Simulation summary

* Heusler Fe2MnAl in Fm-3m, (210) surface: r2SCAN meta-GGA work function Φ 4.31 eV
* Fe₆Ga in C2/m, (421̄) facet: r2SCAN meta-GGA work function Φ 3.78 eV
* AsCCr₃ in Cmcm, (130) facet: r2SCAN meta-GGA work function Φ 4.50 eV
* CdFe₂ in Fd3̄m, (210) facet: r2SCAN meta-GGA work function Φ 3.99 eV
* MnNi₂ in P4/mmm, (113) facet: r2SCAN meta-GGA work function Φ 4.67 eV
* Co₂In₅Zr₄ in P2/m, (101̄) facet: r2SCAN meta-GGA work function Φ 4.51 eV
* Fe3Al2Si4 in Cmcm, (113) surface, no spin: r2SCAN meta-GGA work function Φ 4.57 eV
* fcc nickel, (100) facet: r2SCAN meta-GGA work function Φ 4.96 eV [measured: work function = 4.84 eV (single crystal, (100) face)]
* BaRh₃Sn₂ in P6/mmm, (101̄1) facet: r2SCAN meta-GGA work function Φ 3.96 eV
* ZrIr in Cmcm, (151) surface: r2SCAN meta-GGA work function Φ 3.98 eV
* Fe₃Rh in P4/mmm, (210) facet: r2SCAN meta-GGA work function Φ 4.12 eV
* Ni₃ScSi₂ in C2/m, (113̄) facet: r2SCAN meta-GGA work function Φ 4.60 eV
* ε-Ag₃Sn in Pmmn, (001) facet, another termination: r2SCAN meta-GGA work function Φ 4.30 eV
* MoVZr in Imma, (121) facet: r2SCAN meta-GGA work function Φ 3.79 eV
* HfZr5N6 in C2/m, (131) surface: r2SCAN meta-GGA work function Φ 2.15 eV
* La2TiN3 in C2/c, (010) surface: r2SCAN meta-GGA work function Φ 2.26 eV
* cementite-type tricobalt carbide, (001) facet: r2SCAN meta-GGA work function Φ 4.79 eV
* BeFePt₂ in I4/mmm, (112) facet: r2SCAN meta-GGA work function Φ 5.01 eV
* B₂FeRh₅Sc₂ in P4/mbm, (110) facet: r2SCAN meta-GGA work function Φ 4.05 eV
* Ta2Be in I4/mcm, (101) surface: r2SCAN meta-GGA work function Φ 4.04 eV
* Cr2B in I4/mcm, (332) surface, no spin: r2SCAN meta-GGA work function Φ 4.69 eV [measured: Cr2B (phase not stated): work function = 2.58 eV (298 K)]
* EuGeZn in P6₃/mmc, (101̄2) facet: r2SCAN meta-GGA work function Φ 3.57 eV
* Li6CuGa2 in R-3m, (21-31) surface: r2SCAN meta-GGA work function Φ 2.82 eV
* MoO₁₂W₄ in C2/m, (112̄) facet: r2SCAN meta-GGA work function Φ 5.37 eV
* Fe₃Sn₂ in R3̄m, (011̄2) facet: DFT (PBEsol) work function Φ 4.57 eV
* B₆Nb₅ in Cmmm, (081) facet: r2SCAN meta-GGA work function Φ 4.50 eV
* BBeFe in Cmcm, (111) facet: r2SCAN meta-GGA work function Φ 5.29 eV
* molybdenum digermanide in Pnma, (101) facet: r2SCAN meta-GGA work function Φ 4.55 eV
* CoZn₃ in P6₃/mmc, (112̄0) facet: r2SCAN meta-GGA work function Φ 4.38 eV
* CrCsN₂ in Fd3̄m, (331) facet: r2SCAN meta-GGA work function Φ 1.98 eV
* perovskite europium manganite, (001) facet: r2SCAN meta-GGA work function Φ 4.88 eV
* Ge₃LaV in P6₃/mmc, (213̄0) facet: DFT (PBEsol) work function Φ 4.21 eV